Computed values

According to HSE06, Mn_Hf in ordered Hf0.5Zr0.5O2 (#7) (polar o-phase, alternating Hf and Zr (001) layers, charge state +1, total spin S = 2, near-C1 point symmetry) (remark: a state with opposed spins is lower; the ground state is unsure) has a total spin population on the Hf atoms of 0.00 electrons, a total spin population on the Mn atoms of 2.98 electrons, a total spin population on the O atoms of 1.01 electrons and a total spin population on the Zr atoms of 0.01 electrons.
According to rev-vdW-DF2, the reaction Ru(Me-amd)2(CO)2* → Ru(CH3NC(CH3)NCH2)(Me-amd)(CO)2* + H* on Ru(10-15) precovered with 1.8 Me-amd per nm² (1.69 nm² cell, Me-amd: N,N'-dimethylacetamidinate) (remark: this method missed its lab check on clean surfaces' barriers) has a transition-state energy relative to the adsorbed reactant of 0.70 eV and an E_TS relative to the gas-phase reactant of -3.32 eV.
According to optB86b-vdW, a bilayer of GaSe-type GaInS2 (S-Ga-In-S from the bottom) on ZrS2 in AbC BccB stacking (site order bottom to top, uppercase = anion, coherently strained layers) (remark: not checked against measurements) has an energy relative to AbC AbbA stacking of 17.39 meV per unit cell, a d_int (distance between the layers' facing atomic planes) of 3.089 Å, a potential step ΔV (upper minus lower vacuum) of -361.6 mV, an in-plane rigid-layer mode frequency of 13.9 1/cm and an out-of-plane rigid-layer mode frequency of 33.5 1/cm.
According to r²SCAN, B substituting for Si at the metastable form of the coincidence interface of Si-terminated NiSi2(111) with N-terminated TiN(111) (substituting on the most compressed Si site, one solute atom per 0.88 nm², matched at 7:12 surface cells, rotated by 10.9°, TiN strained by -2.8% and -2.8%) (remark: not checked against measurements; an idealized interface, with no sites tried inside the TiN; the clean interface may be only metastable) has an energy of the segregated solute minus that of the solute on a substitutional site in bulk NiSi2 of -0.70 eV.
At the PBEsol on HSE06 geometries level, Y on Al's site next to Y on Al's site in wurtzite AlN (P63mc) (charge -1, spin 1/2, about Cs symmetry, nucleus: Y with 5 N at 2.15 to 3.03 Å, part of the defect and with the most spin, mean of 2 alike) (remark: hardly checked against measurements for such a metal; the orbital term is left out, and may be large; the isotropic part lacks core polarization) shows an isotropic hyperfine constant a of yttrium-89 of -43.6 MHz and an axial component b of the ⁸⁹Y hyperfine tensor (where A∥ = a + 2b) of -8.55 MHz.
According to r2SCAN+rVV10, the reaction O-Si(SiCl3)Cl2* + OH → O-Si(SiCl3)Cl(OH)* + Cl (ligand's substitution by a radical; following O-H* + Si2Cl6 → O-Si(SiCl3)Cl2* + HCl; the grafted Si is bonded to one O of the surface; SiCl3 = trichlorosilyl) on OH-terminated α-cristobalite SiO2(101) with 4.9 OH nm⁻² as single silanols (slab area 1.63 nm² per cell) has a calculated thin-slab band gap including surface states before the reaction of 6.01 eV, a calculated transition-state bandgap of the thin slab with surface states included of 1.90 eV and a calculated thin-slab band gap including surface states after the reaction and removal of any gaseous product of 6.05 eV.
At the RPBE//rev-vdW-DF2 level, MoI(ads) → Mo(ads) + I(ads) on Mo3Si(110) (Si termination) with 11.8 Si nm⁻² preadsorbed (cell cross-section 1.35 nm^2) (remark: the surface itself rearranges; the barrier may be too high, as the path starts above the reactants' lowest state) shows a transition-state energy relative to the adsorbed reactant of 0.51 eV and a transition-state energy relative to the separately adsorbed products of 0.31 eV.
At the rev-vdW-DF2 level, the band of the symmetric Hf-O stretch of O bonded to Hf and Zr (mixed with the Zr-O stretch of O bonded to Hf and Zr; antisymmetric Zr-O stretch of O bonded to Hf and three Zr; one mode per cell) at the reacting site after the step O-H* + O-HfCl3* → (O)2HfCl2* + HCl (earlier: HfCl4 binds at O-H and loses Cl as HCl) on hydroxylated m-ZrO2(-111) with 4.5 bridging OH/nm² (supercell cross-section 1.3 nm²) (remark: such values missed their lab check in r2SCAN+rVV10; the product may have lower forms) shows a harm. freq. of 597 1/cm.
According to r2SCAN+rVV10, the reaction CH3* → CH3(g) (desorption of a radical) at a surface In atom on otherwise clean InP(111)A 2×2 surface (with a bare neighbouring P atom, 1.80 nm² surface cell) (remark: not checked against measurements) has a desorption energy (E_des) of 1.02 eV.
According to TASK on r2SCAN+rVV10 geometries, 2H-MoTe2 (P63/mmc) substitutionally doped with rhenium to 2.6×10²⁰ cm⁻³ (2% of the molybdenum sites) (bulk layered crystal, periodic neutral dopants, undoped r2SCAN+rVV10 lattice, site symmetry mm2, no SOC) (remark: not checked against measurements; another form is close in energy, and other methods may prefer it) has an E_V(doped) − E_V(undoped) with the host cores aligned of -0.011 eV, a Bloch character retained by the valence band edge of 99 %, a Re-projected weight of the valence-band edge of 2.3 %, a VBM exchange splitting ΔE_ex (minority − majority) of 0.016 eV, a CBM energy of the doped crystal relative to the pristine CBM, after alignment at the host cores of -0.007 eV and a band-unfolding weight of the CBM state of 93 %.
According to r2SCAN+rVV10, the reaction Ag(HCOO)* → Ag vacancy + Ag(HCOO)(g) at a top Ag atom (originally bonded to 4 Cl) on AgCl(100) (1.81 nm² cell) (remark: not checked against measurements; the whole slab distorted, so it may not be the real surface) has an energy change on desorption of the etch product of 2.95 eV.
According to r2SCAN ΔSCF on r2SCAN+rVV10 geometries, an N atom (bonded to 2 C and Hf) of intact adsorbed Hf(NMe2)4 on bare (010)-oriented β-Ga2O3 surface (coverage 0.73 × 10¹⁴ cm⁻²) (remark: its lab check passed, but had no case like this; the surface is metastable, as it has a lower form; partly dissociated, with a bond stretched by over 18%; a bond of the surface opens) has a N 1s core-level binding energy (CLBE, from the surface's pre-adsorption vacuum level, aligned to one measured peak) of 403.62 eV.
At the GGA-PBEsol level, AlN (wurtzite), Sr content 25% and Ge content 25% of cation sites (cell and ions relaxed to zero stress, one Al24Sr12Ge12N48 SQS cell, single ferroelectric domain) (remark: the same calculation in r2SCAN+rVV10 missed its lab check) shows a piezoelectric strain coefficient d33 of 5.5 pm/V, a piezoelectric strain coefficient d31 of -2.5 pm/V, a piezoelectric strain coefficient d15 of -4.0 pm/V and a piezoelectric strain coefficient d33,f of a laterally clamped film, along c of 3.68 pm/V.
According to r2SCAN+rVV10, an antiparallel bilayer of CdI2-type ZnBr2 on ZrS2 sliding from AbC AcB to AbC BaC stacking (site order bottom to top, uppercase = anion, coherently strained layers) (remark: not checked against measurements) has an activation energy for interlayer sliding from AbC AcB stacking of 16.35 meV per unit cell, an energy barrier per unit area for interlayer sliding away from AbC AcB stacking of 1.383 meV Å⁻² and an activation energy for interlayer sliding from AbC BaC stacking of 7.07 meV per unit cell.
At the r2SCAN on r2SCAN+rVV10 geometries level, a Xe atom (no bond to the surface) of reacted XeF2 (split into Xe (with no bond to the surface) and 2 × F (on La)) on hydroxylated h-La2O3(0001) with 10.0 OH nm⁻² (coverage 0.83 × 10¹⁴ cm⁻²) (remark: one of several forms of this termination; the surface is metastable, as it has a lower form; other products may be lower; a little less sure, as it converged slowly) shows a q_Bader(Xe) with the core hole (hole charge included) of 0.96 e and an extra electrons in the adsorbate's Bader volumes with the core hole relative to the ground state (overestimate of charge transfer) of 0.08.
According to LAK on r2SCAN geometries, a Ga atom (bonded to 5 O; to 6 O without the defect; 2.41 Å from the defect) at an O vacancy holding one H (charge -1; as H on metal; the missing O was bonded to 3 Ga; nearest metals Ga at 1.5 Å, Ga at 2.1 Å, Ga at 2.4 Å, Ga at 3.7 Å and Ga at 3.8 Å) in amorphous In-Ga-Zn oxide (In:Ga:Zn = 1:4:1) (remark: such values missed their lab check; a learned potential made the glass; metals trap two of the electrons, and in HSE06 such forms are almost never as stable as charge +1) has a ⁷¹Ga quadrupole coupling constant (C_Q) of 17.7 MHz.
According to HSE06, F_O-B_Mg in MgO (magnesium oxide) (#225) (charge -1, spin 1/2, about Cs symmetry, nucleus: F with 4 Mg at 1.88 to 2.18 Å, part of the defect, 2.55 Å from the atom with the most spin) has a spin-up minus spin-down electron count in the atom's Voronoi cell of 0.013 electrons, a PAW-sphere s spin population of the atom of 0.001 electrons and a PAW-sphere p spin population of the atom of 0.005 electrons.
According to r²SCAN, a Ga dangling bond back-bonded to three N atoms near the interface of SiO2 on the polar faces of Al0.25Ga0.75N (0.6 Å into the Al0.25Ga0.75N from interface 1, the metal face, (0001), of Al0.25Ga0.75N against SiO2, total charge 0, reaction: Ga-H + H′2 → Ga-H′ + HH′) (remark: one path at one site in one model; more than one step, with one saddle converged; not checked against measurements) has an energy of the transition state with respect to a lone neutral passivated site and a free H2 molecule of 0.54 eV.
At the PBEsol ΔSCF on r2SCAN geometries level, an O atom (bonded to 2 Si at 1.61 to 1.67 Å with an angle of 126°; 2.4 Å from the defect's centre; 3.4 Å into the amorphous SiO2 from the electrode's outer plane) at an O vacancy (1.7 Å into the amorphous SiO2 from the electrode's outer plane) in a stack of amorphous SiO2 film with W(110) top and bottom electrodes and 1.8 × 10¹⁴ cm⁻² of extra oxygen (remark: atoms' shifts narrowly missed their lab check; one small model of the interface; the stack has a lower, rebuilt form) shows an O 1s core-level shift relative to the same atom in the defect-free structure of -0.77 eV, an O 1s initial-state shift referenced to the same atom without the defect of -0.24 eV and a ΔE_B^final(O 1s), screening term only, vs. the same atom without the defect of -0.53 eV.
At the GGA-PBEsol level, WC (P-6m2) (WC-type structure, in tension along [0001], other stresses relaxed) (remark: not checked against measurements; in r2SCAN an instability sets in before the peak) shows a critical engineering strain ε_c at peak tensile stress of 30 %.
At the r2SCAN+rVV10 level, GaN, layered hexagonal, buckling suppressed by constraint, cation-site dopants Li (2.08%) and Ti (4.17%) (cell and ions relaxed to zero stress, single Ga45Ti2LiN48 SQS cell) (remark: not checked against measurements) shows a lattice parameter a of 3.307 Å and a c of 4.682 Å.
At the r²SCAN level, an O atom (bonded to 1 Ga and 3 Zn; 3.44 Å from the defect) at interstitial H (charge -1; as a hydroxyl; nearest metals Zn at 2.4 Å, Ga at 2.5 Å, Ga at 2.6 Å, Zn at 2.7 Å and Ga at 3.0 Å) in a-GaZnO (Ga:Zn = 1:1) (remark: not checked against measurements; a learned potential made the glass; metals trap two of the electrons; includes a lasting rearrangement of the glass; without the cell's charged background, about 0.2 eV higher per unit of positive charge; with the core hole its sign may differ) shows a ΔE_B(O 1s, initial state) with respect to the pristine-film O average of 0.19 eV and an initial-state contribution to the O 1s binding energy shift, referenced to the same atom with no defect present of 0.11 eV.
According to harmonic transition-state theory on rev-vdW-DF2, the reaction Al(CH3)(Cp)* → Al(CH3)* + (Cp)* on Al/Rh-terminated RhAl(110) (remark: this method missed its lab check on barriers; an adsorbate's ring lies on the surface, and has nearly left its metal) has a log10 of the forward rate coefficient in s⁻¹ at 200 °C of 10.5, a log10 of the forward rate coefficient in s⁻¹ at 300 °C of 11.0 and a log10 of the forward rate coefficient in s⁻¹ at 400 °C of 11.4.
According to GGA-PBEsol, W diffusion along the Σ3 (112)[1-10] symmetric tilt grain boundary in fcc Ir (remark: the same calculation in r2SCAN missed its lab check) has an E_m(W_Ir–V_Ir) along [1-10] of 1.99 eV and an E_m(W_Ir–V_Ir) along [11-1] of 2.15 eV.
According to CCSD(T)//ωB97X-D3(BJ), the gas-phase dissociative electron attachment e⁻ + BCl2(NEt2) → BCl(NEt2) + Cl⁻ (remark: not checked against measurements) has a thermochemical onset at 0 K of 1.63 eV.
According to HSE06 ΔSCF on r2SCAN+rVV10 geometries, a surface Ga atom (bonded to 3 As, and to O of the adsorbate; 0.4 Å below the adsorbate-free surface's top heavy atom) beside reacted H2O2 (split into OH (on As) and OH (on Ga)) on pristine In0.5Ga0.5As(110) (coverage 0.69 × 10¹⁴ cm⁻²) (remark: its lab check passed, but had no case like this; the alloy is an ordered stand-in; its calibration, in a metal, may not carry over; other products may be lower) has a Ga 2p3/2 core-level binding energy (CLBE, from the surface's pre-adsorption vacuum level, aligned to one measured peak) of 1121.35 eV.
At the PBE0-D3(BJ)//ωB97X-D3(BJ) level, the vapor-phase conversion of MoF5 and SiH2Cl2 into MoHF4 and SiHCl2F by exchange of ligands (remark: not checked against measurements) shows a molar reaction enthalpy Δ_rH at T = 298 K of -49.8 kJ mol⁻¹.
At the rev-vdW-DF2 level, CH3OH* → CH3O* + H* on Rh(211) precovered with 5.6 Cl/nm² (cell cross-section 1.07 nm^2) (remark: this method missed its lab check on clean surfaces' barriers) shows a transition-state energy relative to the adsorbed reactant of 0.93 eV, a transition-state energy relative to the separately adsorbed products of 0.57 eV and a change in transition-state energy from the clean surface, with both energies relative to the gas of 0.49 eV.
At the r²SCAN level, an H atom (of a hydroxyl; nearest O at 0.972 and 2.20 Å; its O has Ga at 1.87 Å (which has 4 O), Ga at 2.19 Å (5 O)) at interstitial H (charge +1; as a hydroxyl; nearest metals Ga at 2.3 Å, Ga at 2.8 Å, Ga at 2.9 Å, Zn at 2.9 Å and Ga at 3.1 Å) in a-GaZnO (Ga:Zn = 5:1) (remark: such values missed their lab check, which had only other elements; a learned potential made the glass) shows a ²H quadrupole coupling C_Q (eQV_zz/h) of 0.280 MHz and an EFG asymmetry parameter η of 0.06.
According to transition-state theory on r2SCAN+rVV10, a lone Cr adatom at a step of Cu(100) whose edge runs along a close-packed row (remark: this method missed its lab check on barriers) has a per-path rate constant for adatom hopping on the terrace at 25 °C of 1.5e+06 s⁻¹, a per-path rate constant for adatom hopping on the terrace at 100 °C of 2.8e+07 s⁻¹, a per-path rate constant for adatom hopping on the terrace at 250 °C of 7.9e+08 s⁻¹ and a per-path rate constant for adatom hopping on the terrace at 400 °C of 5e+09 s⁻¹.
At the r²SCAN level, C_Si-B_Si in beta-silicon nitride (spin magnetic moments of 1 and 0 μB in charge states -2 and -3, respectively) (remark: the pair isn't bound at some charges; such values missed their lab check) shows a ΔE_rel at q = -2, initial geometry q = -3 of 2.55 eV and a ΔE_rel at q = -3, initial geometry q = -2 of 1.75 eV.
According to r2SCAN on HSE06 geometries, Ni_Y in cubic yttrium oxide (charge -1, spin 1, on the Y site with 6 O at a mean 2.28 Å, about S6 symmetry, nucleus: Ni with 6 O at 2.24 Å, part of the defect and with the most spin) has a spin-up minus spin-down electron count in the atom's Voronoi cell of 1.708 electrons.